Calculated properties

Within r²SCAN, the (1 0 0) facet of tetragonal Ni₆SnTeSe in I4mm, #107 (3.7 Å thick layer) is found to have a calculated bandgap energy of 0.00 eV.

Sc_Y in monoclinic YRuAl₁₁ in C2/m, #12 (site fraction 1/4) was studied in r²SCAN, where its a-axis lattice constant equals 5.191 angstrom, its lattice parameter b equals 12.60 angstrom, its cell parameter along the c axis equals 7.014 angstrom, its average of the 20 shortest interatomic distances from the doping site equals 3.320 angstrom and its change in cell volume per atom equals -0.548 %.

Within HSE, the (1 0 0) facet of Rh2O3(II)-type Fe₂O₃ (3.4 Å thick layer) (remark: doubtful) is found to have a calculated bandgap energy of 1.05 eV. Experimentally, bulk Fe2O3 (R-3c) has a band gap of 2.1 eV (300 K).

NiAl4 in I4/mmm was studied in PBEsol+DMFT, where its largest long-lived d-shell local moment in the paramagnetic state equals 0.017 μB, its maximum equal-time d-shell moment equals 0.929 μB and its m*/m_band equals 1.047.

Cr_Ge in monoclinic GeCu₂O₄ in C2/c, #15 (site fraction 1/4) was studied in HSE (remark: doubtful), where its calculated maximum gap around the Fermi energy equals 2.680 eV.

Within r²SCAN, the (11-20) facet of rhombohedral Ti₆WO₁₂ in R-3, #148 (9.0 Å thick layer) is found to have a mean NN distance of 1.925 angstrom, an extent of the slab's atomic coordinates along the surface normal of 8.334 angstrom and a smallest interatomic separation of 1.824 angstrom.

orthorhombic Mn₂SnPb₃ in Fmm2, #42 was studied in MACE-MPA-0 (machine-learned potential), where its K0 equals 47 GPa.

S substituting for O in K2NbRuO6 in Fm-3m (1 in 24) was studied in rev-vdW-DF2, where its average DOS within approximately ±0.4 eV of the Fermi level equals 0.489 states/eV per atom.

Within PET-OMat-S (machine-learned potential), a neutral In-on-Sr antisite in SrIn6Ga2 in P4/mmm (36-atom cell, from the pure elements) (remark: doubtful: it relaxed to a cell whose proportions differ from the given one's by over 8%) is found to have an energy of formation of 1.89 eV.

Within HSE, tetragonal Y₄BiTe₃ in I4/mmm, #139 (remark: doubtful: it includes the strain energy of another functional's geometry) is found to have an E_form of -1.45 eV/atom.

The (0 0 1) facet of tetragonal VMoTaO₆ in P-42₁m, #113 (17.1 Å thick layer) was studied in HSE12 (remark: doubtful), where its calculated smallest valence-to-conduction band gap at the same k-point equals 0.708 eV.

cubic Ti₄Ni₇AgAl₄ in P-43m, #215 was studied in vdW-DF2, where its E_form equals -0.52 eV/atom.

Within PET-MAD-S 1.6 (machine-learned potential), Pd_Cu⁰ in orthorhombic PdCuSn₄ in Fmmm, #69 (24-atom supercell, referenced to the pure elements) is found to have an energy of formation of -1.26 eV.

BaCrNiAs2 in I-4m2 was studied in TASK (remark: doubtful), where its average DOS within approximately ±0.4 eV of the Fermi level equals 0.386 states/eV per atom, its spin polarisation near the Fermi level equals 91.64 % and its max. atomic spin moment ms equals 3.231 μB.

Within r²SCAN, Hf_Ta in tetragonal TaVAl₆ in P4/mmm, #123 (site fraction 1/4) is found to have an a-axis lattice constant of 3.802 angstrom, a cell parameter along the c axis of 8.411 angstrom, an average of the 12 shortest interatomic distances from the doping site of 2.830 angstrom and a change in cell volume per atom of 1.061 %.

Within GGA-PBEsol, Zr2Ni4ZnAl in P-3m1 is found to have a K0 of 162 GPa.

Within GGA-PBEsol, Si_As in rhombohedral Sr₂YAsO₆ in R-3, #148 (site fraction 1/4) (remark: doubtful) is found to have a total spin moment per cell of 0.333 μB and a max. atomic spin moment ms of 0.036 μB.

Within GGA-PBEsol, Oᵢ⁰ in orthorhombic Ga₅AlSb₆ in Pmm2, #25 (24-atom supercell, referenced to the pure elements) is found to have an energy of formation of -2.07 eV.

SnGeSi2O8 in P1 was studied in DFT-LDA, where its calculated bandgap energy equals 3.40 eV.

Within AM05, Pt_Ag (next to 12 Ag) in cubic AuAg₇ in Fm-3m, #225 (site fraction 1/28) (remark: doubtful: it includes the strain energy of another functional's geometry) is found to have a substitution energy of 0.03 eV.

monoclinic ordered Cd₀.₂₅Hg₀.₂₅Zn₀.₅Se in Pm, #6 was studied in GGA-PBEsol, where its mean nearest-neighbour (NN) distance of mercury for a coordination number of 4 equals 2.646 angstrom and its mean nearest-neighbour (NN) distance of cadmium for a coordination number of 4 equals 2.625 angstrom.

Within MS-B86bl, monoclinic Sb₆S₄Te₅ in C2/m, #12 (remark: doubtful: it includes the strain energy of another functional's geometry) is found to have an E_form of -0.08 eV/atom.

The (1 1 0) facet of tetragonal Ti₄VPd₃ in P4/mmm, #123 (8.1 Å thick layer) was studied in r²SCAN (remark: doubtful: the average over energy may be far from the value at the Fermi level itself, and can even change the other way), where its average DOS within approximately ±0.2 eV of the Fermi level equals 1.215 states/eV per atom.

A (110) film of Fe₅CoNi₄ (t_film ≈ 8 Å, surface ∥ parent {310}_tet, Mn replacing the outermost Fe) was studied in HSE, where its net spin moment equals 2.17 Bohr magnetons per atom.

tetragonal Y₂Sc₄Sn₃O₂ in I4/mmm, #139 was studied in HISS, where its average DOS within approximately ±0.4 eV of the Fermi level equals 0.422 states/eV per atom.

FeB-type TiSi in Pnma, #62 was studied in r²SCAN+SOC, where its average DOS within approximately ±0.4 eV of the Fermi level equals 0.370 states/eV per atom.

Within HSE, the (11-20) facet of rhombohedral MgHf₂C in R-3m, #166 (4.9 Å thick layer) (remark: doubtful: it includes the strain energy of another functional's geometry) is found to have a γ_surf of 2.25 J/m2.

rhombohedral Ca₂AuO₂Br in R-3m, #166 was studied in MGGAC, where its conduction-band effective mass equals 0.56 m_0.

Within PBEsol+DMFT, a neutral Rh vacancy (site 1 of 3) in V3Rh5 in Amm2 (32-atom cell) is found to have a largest long-lived d-shell local moment in the paramagnetic state of 0.616 μB and a maximum equal-time d-shell moment of 1.982 μB.

V_Au⁰ in orthorhombic TiAuZnGa in Pmmm, #47 (32-atom supercell, referenced to the pure elements) was studied in DFT-LDA (remark: doubtful: it includes the strain energy of another functional's geometry), where its energy of formation equals 2.34 eV.

The (1 0 0) facet of orthorhombic ordered Mg₀.₅Zn₀.₅Se in Pmn2₁, #31 (4.1 Å thick layer) was studied in HSEsol (remark: doubtful: it includes the strain energy of another functional's geometry), where its γ_surf equals 0.39 J/m2.

The (0 0 1) facet of orthorhombic V₂TiO₅ in Cmcm, #63 (4.9 Å thick layer) was studied in r²SCAN+D3(BJ)-ATM (remark: doubtful: it includes the strain energy of another functional's geometry), where its γ_surf equals 1.44 J/m2.